Formula; System; Method; Remark; Initial-state O 1s core-electron binding energy (CEBE) relative to the mean of all O atoms, averaged across the 4 with bonds to 1 In and 3 Zn [eV]
low-density non-crystalline InGaZnO4 (mass density 5.24 g/cm³); 96 O atoms, defect-free, melt-quenched sample 3; DFT (r2SCAN); "not checked against measurements; a learned potential made the glass"; 0.22